First-principles data

| formula | space group | system | method | remark | VBM depth below vacuum [eV] | lab value |
|---|---|---|---|---|---|---|
| BaZn2Sb2 | P-3m1, no. 164 | (11-20) surface plane, film 4.5 angstroms in thickness | r2SCAN+D3(BJ)-ATM | - | 3.92 | - |
| LaAt3 | Cmcm | sheet, 2 layers | rVV10 | - | 5.48 | - |
| Pb2Sn4S3Se3 | P2/m, no. 10 | (110) surface plane, film 7.2 angstroms in thickness | r2SCAN+rVV10 | - | 4.99 | - |
| tantalum(IV) oxide | P21/c, no. 14 | (001) surface plane, film 10.1 angstroms in thickness | r2SCAN+rVV10 | - | 4.46 | - |
| Rb2NiBr5 | I4mm, no. 107 | (100) surface plane, film 7.4 angstroms in thickness | DFT-HSE06 | - | 7.02 | - |
| Li2S | Pnma | (010) surface, 3.8 Å film | rVV10 | - | 4.41 | - |
| K2Hg2AsSb | P3m1, no. 156 | (11-20) surface plane, film 9.3 angstroms in thickness | PBEsol+D3(BJ) | - | 3.91 | - |
| TiSe2 | P-3c1 | sheet, 1 layer | HSE06+D3(BJ) | - | 5.50 | - |
| Cs2TeCl4Br2 | I4/mmm, no. 139 | (101) surface plane, film 12.2 angstroms in thickness | rev-vdW-DF2 | - | 6.28 | - |
| Zn2GeTe4 | I-42m, no. 121 | (101) surface plane, film 5.3 angstroms in thickness | DFT-HSE06 | - | 5.80 | - |
| WMoO6 | Pm | sheet, 2 layers | DFT-PBEsol | doubtful | 8.68 | - |
| RbAg3Se2 | C2/m, no. 12 | (110) surface plane, film 8.3 angstroms in thickness | DFT-HSE06 | - | 4.70 | - |
| LuO2 | C2/m, no. 12 | (010) surface plane, film 7.1 angstroms in thickness | DFT-r2SCAN | - | 4.54 | - |
| lithium bromide | - | (11-20) surface slab, roughly 8 Å in thickness, outermost Br sites occupied by Cl | DFT-HSE06 | - | 8.04 | - |
| BaPdO3 | C2/m | (100) surface, 14.6 Å film | HISS | - | 5.68 | - |
| YPdAs | P63mc | (11-20) surface, 8.6 Å film | DFT-PBEsol | - | 3.95 | - |
| UNI | P4/nmm, no. 129 | two-dimensional structure, 2-layer-thick film | LDA+U | - | 4.94 | - |
| Bi3Te2Se2 | C2/m | (110) surface, 8.3 Å film | TASK | - | 4.25 | - |
| aluminium antimonide | P42/mnm, no. 136 | (100) surface plane, film 11.2 angstroms in thickness | DFT (LDA) | - | 5.18 | AlSb (phase not stated): ionisation energy 5.22 eV (photothreshold) |
| CdInSbSe | - | (11-20) surface slab, ≈9-Å-thick layer with the outermost Sb substituted by Bi, indices in the ordered crystal's lattice basis | HISS+SOC | - | 5.15 | - |
| KNaGdTaO5 | P4/nmm, no. 129 | (100) surface plane, film 5.6 angstroms in thickness | DFT-r2SCAN | - | 5.08 | - |
| MgHg2Te3 | Cc, no. 9 | (010) surface plane, film 6.9 angstroms in thickness | HISS | - | 5.71 | - |
| Cs2Cu2SSe | Amm2, no. 38 | (010) surface plane, film 5.4 angstroms in thickness | HSE12s | - | 3.11 | - |
| LiSrP | P63/mmc, no. 194 | (11-20) surface plane, film 10.9 angstroms in thickness | rVV10 | - | 3.64 | - |